Computed values

Within r²SCAN+D3(BJ), HfSe$_2$Te$_2$Zr (space group P2/m) is found to have a DOS within ~0.2 eV of E$_F$ of 0.082 states/eV per atom. Within r²SCAN, AgCuNiSn (space group R3m) (at 5 GPa) is found to have a DOS within ~0.2 eV of E$_F$ of 0.384 states/eV per atom. Al$_2$Y$_3$ (space group P4$_2$/mnm) (-1.2% uniaxial strain parallel to [001]) was studied in SevenNet-l3i5 (machine-learned potential), where its E$_{strain}$ equals 0.342 meV atom⁻¹ and its axial stress under uniaxial loading (tensile positive) equals -0.342 GPa. AsBrV (space group Cmmm) (under 1 GPa) was studied in HSE03, where its maximum local spin moment equals 2.099 μ_B. Within RPBE, Ge$_4$PbSi$_2$Sn (space group Fmm2) ((001) biaxial strain, ε = -4.5%) is found to have a DOS within ~0.2 eV of E$_F$ of 0.073 states/eV per atom. Within GGA-PBE, Ge$_7$Pb (space group P3m1) (+1.2% uniaxial strain parallel to [1$\bar{1}$00]) is found to have an average transverse strain of -0.258 %. Within GGA-PBE, CN$_3$Ti$_3$V (space group Amm2) is found to have a DOS within ~0.2 eV of E$_F$ of 0.432 states/eV per atom. TiVO4 (space group Cmmm) (+1.5% biaxial strain in the (100) plane) was studied in r²SCAN, where its DOS within ~0.2 eV of E$_F$ equals 0.570 states/eV per atom, its spin polarization ratio near the Fermi energy equals 100 % and its maximum local spin moment equals 0.905 μ_B. Within PBE+U, Cs2NaNi3F12 (space group C2/m) is found to have a magnetic moment per atom of 0.06 μB/atom. Within GGA-PBE, Y2ScInN4 (space group R3m) is found to have an average volume per atom of 13.6 Å^3/atom. GaIn$_3$Se$_4$ (space group P3m1) ((0001) biaxial strain, ε = +0.5%) was studied in rev-vdW-DF2, where its out-of-plane strain ε$_⊥$ for the (0001) orientation equals -0.334 %. Within mBJ, Li$_2$NbO$_6$Ta (space group Fm$\bar{3}$m) (under 2.5 GPa) is found to have a theoretical electronic band gap of 3.07 eV.